r2SCAN on HSE06 geometries gives an Oᵢ center in α-Al₂O₃ [R-3c] (charge -1, spin 1/2, about C2 symmetry, nucleus: Al with 6 O at 1.86 to 1.99 Å, 2.78 Å from the atom with the most spin, mean of 2 alike) (remark: this charge is never the stable one; the sign means little, as η is near 1) a quadrupole coupling constant CQ(²⁷Al) of -1.16 MHz.

DFT-HSE06 gives the V_N-V_Al associate in AlN (charge +3, spin 3/2, about Cs symmetry, nucleus: Al with 4 N at 1.87 to 1.89 Å, 1.89 Å from the atom with the most spin, mean of 2 alike, the higher in isotropic coupling's size of 2 such) (remark: a state with opposed spins is lower; the ground state is unsure) a quadrupole coupling constant CQ(²⁷Al) of 4.16 MHz, a nuclear quadrupole coupling asymmetry η of 0.32, a Voronoi spin population of the atom of -0.001 electrons, a s-orbital spin population in the atom's PAW sphere of -0.003 electrons, a spin-up minus spin-down p occupation in the atom's PAW sphere of -0.006 electrons and a d-projected spin magnetization within the atom's PAW sphere of 0.004 electrons.

DFT-HSE06 predicts that the F_O-Al_Si associate in alpha-quartz SiO₂ [P3₂21] (charge -1, spin 1/2, about C1 symmetry, nucleus: Al with 3 O at 1.71 to 1.73 Å and 1 F at 1.76 Å, part of the defect, 2.97 Å from the atom with the most spin) (remark: this charge is never the stable one) has a quadrupole coupling constant CQ(²⁷Al) of 7.52 MHz, a nuclear quadrupole coupling asymmetry η of 0.10, a Voronoi spin population of the atom of 0.043 electrons, a s-orbital spin population in the atom's PAW sphere of 0.001 electrons, a spin-up minus spin-down p occupation in the atom's PAW sphere of 0.002 electrons and a d-projected spin magnetization within the atom's PAW sphere of 0.001 electrons.